monoclinic Ga2O3, gallium-site silver, charge +1, spin 1/2, on the Ga site with 6 O at a mean 2.00 Å, about C1 symmetry, nucleus: Ga with 6 O at 1.91 to 2.13 Å, 1.95 Å from the atom with the most spin by PBEsol on HSE06 geometries (remark: the isotropic part lacks core polarization) -> isotropic ⁶⁹Ga hyperfine coupling a -34.8 MHz, axial ⁶⁹Ga hyperfine coupling b (A∥ = a + 2b) 0.90 MHz
a-In–Ga–Zn–O with cation ratio In:Ga:Zn = 3:1:2, In atom (neighbours O at 2.08, 2.13, 2.21, 2.30 and 2.30 Å; H at 2.09 Å; nearest metal Zn at 3.16 Å; 2.07 Å from the defect) at an O vacancy holding two H (charge 0; as two H on metals; the missing O was bonded to 4 In; nearest metals In at 2.1 Å, In at 2.2 Å, In at 2.5 Å, In at 2.5 Å and Ga at 3.6 Å) by LAK ΔSCF on r2SCAN geometries (remark: not checked against measurements; a learned potential made the glass) -> core-level In 3d binding-energy shift (relative to its element's mean in the defect-free film) 0.45 eV
HfSSe (S-Hf-Se from the bottom) on ZrS2 bilayer sliding from AbC AcB to AbC BaC stacking, site order bottom to top, uppercase = anion, coherently strained layers by rev-vdW-DF2 (remark: not checked against measurements) -> lattice constant 3.667 Å, change in the electrostatic potential step (vacuum above minus below) -72.1 mV, switchable 2D polarization (half the magnitude of the change in the vertical dipole per area) 0.319 pC/m
surface reaction N2H4(ads) → 2 NH2(ads) on Rh(211) with 1.7 preadsorbed Cp ligands per nm², surface cell area 1.78 nm² by harmonic transition-state theory on r2SCAN+rVV10//rev-vdW-DF2 (remark: the same calculation in rev-vdW-DF2 missed its lab check on clean surfaces' barriers; the search may have missed a lower arrangement of the layer; any barrier to entering the layer is left out; the slab's lower magnetic state isn't used) -> log10 of the reaction probability per collision from the gas (300 °C, if the layer doesn't block it) 0.0